First-principles data

r²SCAN predicts that CaGeSeO<sub>6</sub> in P312 (at 300 K) has a cutoff frequency for 50% of the phonon heat transport of 100 cm⁻¹ and a cutoff frequency for 90% of the phonon heat transport of 218 cm⁻¹.
r²SCAN+U gives NiInTeO<sub>6</sub> in P4<sub>2</sub>nm (at 600 K) a cutoff frequency for 50% of the phonon heat transport of 86 cm⁻¹ and a cutoff frequency for 90% of the phonon heat transport of 212 cm⁻¹.
r²SCAN predicts that Ba<sub>3</sub>Sc<sub>2</sub>O<sub>5</sub>Te in P4/mmm (at 600 K) has a cutoff frequency for 50% of the phonon heat transport of 62 cm⁻¹ and a cutoff frequency for 90% of the phonon heat transport of 320 cm⁻¹.
r²SCAN predicts that Ag<sub>2</sub>ScAlO<sub>4</sub> in P-3m1 (at 600 K) has a cutoff frequency for 50% of the phonon heat transport of 124 cm⁻¹ and a cutoff frequency for 90% of the phonon heat transport of 332 cm⁻¹.
r²SCAN+U predicts that BaCo<sub>2</sub>(AsO<sub>4</sub>)<sub>2</sub> in R-3 (at 300 K) has a cutoff frequency for 50% of the phonon heat transport of 53 cm⁻¹ and a cutoff frequency for 90% of the phonon heat transport of 198 cm⁻¹.
r²SCAN+U predicts that YCrTeO<sub>6</sub> in P-31c (at 300 K) has a cutoff frequency for 50% of the phonon heat transport of 78 cm⁻¹ and a cutoff frequency for 90% of the phonon heat transport of 197 cm⁻¹.
r²SCAN gives SrAuO<sub>2</sub> in C2/m (at 600 K) a cutoff frequency for 50% of the phonon heat transport of 51 cm⁻¹ and a cutoff frequency for 90% of the phonon heat transport of 182 cm⁻¹.
r²SCAN predicts that Ba<sub>6</sub>O<sub>5</sub>F in C2/m (at 300 K) has a cutoff frequency for 50% of the phonon heat transport of 39 cm⁻¹ and a cutoff frequency for 90% of the phonon heat transport of 103 cm⁻¹.
r²SCAN gives ThCu2P2 in P-3m1 (at 300 K) a cutoff frequency for 50% of the phonon heat transport of 69 cm⁻¹ and a cutoff frequency for 90% of the phonon heat transport of 107 cm⁻¹.
r²SCAN+U predicts that CdCo<sub>2</sub>F<sub>6</sub> in P-31m (at 300 K) has a cutoff frequency for 50% of the phonon heat transport of 57 cm⁻¹ and a cutoff frequency for 90% of the phonon heat transport of 150 cm⁻¹.
r²SCAN gives NASICON-type MgTi<sub>4</sub>(PO<sub>4</sub>)<sub>6</sub> (at 600 K) a cutoff frequency for 50% of the phonon heat transport of 68 cm⁻¹ and a cutoff frequency for 90% of the phonon heat transport of 322 cm⁻¹.
r²SCAN+rVV10 gives Ba<sub>5</sub>Sb<sub>2</sub>O<sub>2</sub> in P4/mmm (at 300 K) a cutoff frequency for 50% of the phonon heat transport of 38 cm⁻¹ and a cutoff frequency for 90% of the phonon heat transport of 164 cm⁻¹.
r²SCAN+rVV10 predicts that WTe2 in Pmn21 (at 300 K) has a cutoff frequency for 50% of the phonon heat transport of 41 cm⁻¹ and a cutoff frequency for 90% of the phonon heat transport of 90 cm⁻¹.
r²SCAN gives CsO<sub>2</sub>Sm in P6<sub>3</sub>/mmc (for T = 300 K) a cutoff frequency for 50% of the phonon heat transport of 70 cm⁻¹ and a cutoff frequency for 90% of the phonon heat transport of 145 cm⁻¹.
r²SCAN gives Cd<sub>2</sub>GeP<sub>4</sub> in Pnma (at 600 K) a cutoff frequency for 50% of the phonon heat transport of 36 cm⁻¹ and a cutoff frequency for 90% of the phonon heat transport of 118 cm⁻¹.
r²SCAN gives Cs<sub>2</sub>SrPuO<sub>6</sub> in Fm-3m (at 300 K) a cutoff frequency for 50% of the phonon heat transport of 46 cm⁻¹ and a cutoff frequency for 90% of the phonon heat transport of 298 cm⁻¹.
r²SCAN predicts that Ag3GeSe2S2 in C2 (at 300 K) has a cutoff frequency for 50% of the phonon heat transport of 21 cm⁻¹ and a cutoff frequency for 90% of the phonon heat transport of 58 cm⁻¹.
r²SCAN gives Cu<sub>2</sub>CdSiSeS<sub>3</sub> in Cm (at 600 K) a cutoff frequency for 50% of the phonon heat transport of 31 cm⁻¹ and a cutoff frequency for 90% of the phonon heat transport of 58 cm⁻¹.
r²SCAN+U gives Ba2CrWO6 in I4/mmm (at 600 K) a cutoff frequency for 50% of the phonon heat transport of 74 cm⁻¹ and a cutoff frequency for 90% of the phonon heat transport of 334 cm⁻¹.
r²SCAN gives AlCr<sub>3</sub>VS<sub>8</sub> in R3m (at 300 K) a cutoff frequency for 50% of the phonon heat transport of 55 cm⁻¹ and a cutoff frequency for 90% of the phonon heat transport of 108 cm⁻¹.
r²SCAN gives AuO in C2/c (at 300 K) a cutoff frequency for 50% of the phonon heat transport of 63 cm⁻¹ and a cutoff frequency for 90% of the phonon heat transport of 161 cm⁻¹.
r²SCAN gives MnRh<sub>2</sub>Se<sub>4</sub> in Fd-3m (at 600 K) a cutoff frequency for 50% of the phonon heat transport of 46 cm⁻¹ and a cutoff frequency for 90% of the phonon heat transport of 125 cm⁻¹.
r²SCAN predicts that CeHf<sub>3</sub>O<sub>8</sub> in P-1 (at 600 K) has a cutoff frequency for 50% of the phonon heat transport of 64 cm⁻¹ and a cutoff frequency for 90% of the phonon heat transport of 371 cm⁻¹.
r²SCAN predicts that BaGaF<sub>5</sub> in P2<sub>1</sub>2<sub>1</sub>2<sub>1</sub> (at 300 K) has a cutoff frequency for 50% of the phonon heat transport of 43 cm⁻¹ and a cutoff frequency for 90% of the phonon heat transport of 127 cm⁻¹.
r²SCAN+rVV10 gives HgInPSe in R3m (at 300 K) a cutoff frequency for 50% of the phonon heat transport of 57 cm⁻¹ and a cutoff frequency for 90% of the phonon heat transport of 91 cm⁻¹.
r²SCAN+rVV10 gives BaTaNbS<sub>6</sub> in P3 (at 300 K) a cutoff frequency for 50% of the phonon heat transport of 27 cm⁻¹ and a cutoff frequency for 90% of the phonon heat transport of 99 cm⁻¹.
r²SCAN+rVV10 predicts that SrGa2Te2Se2 in Cccm (at 300 K) has a cutoff frequency for 50% of the phonon heat transport of 37 cm⁻¹ and a cutoff frequency for 90% of the phonon heat transport of 103 cm⁻¹.
r²SCAN predicts that KMgP in P4/nmm (at 300 K) has a cutoff frequency for 50% of the phonon heat transport of 70 cm⁻¹ and a cutoff frequency for 90% of the phonon heat transport of 214 cm⁻¹.
r²SCAN predicts that Sc2S3 in C2/m (at 300 K) has a cutoff frequency for 50% of the phonon heat transport of 70 cm⁻¹ and a cutoff frequency for 90% of the phonon heat transport of 177 cm⁻¹.
r²SCAN predicts that B2 FeSi (at 600 K) has a cutoff frequency for 50% of the phonon heat transport of 233 cm⁻¹ and a cutoff frequency for 90% of the phonon heat transport of 320 cm⁻¹.
r²SCAN+U predicts that Mg<sub>14</sub>ZnMnO<sub>16</sub> in Pmmm (at 600 K) has a cutoff frequency for 50% of the phonon heat transport of 70 cm⁻¹ and a cutoff frequency for 90% of the phonon heat transport of 321 cm⁻¹.
r²SCAN gives Zn<sub>2</sub>Ge<sub>3</sub>O<sub>8</sub> in C2/m (at 600 K) a cutoff frequency for 50% of the phonon heat transport of 69 cm⁻¹ and a cutoff frequency for 90% of the phonon heat transport of 253 cm⁻¹.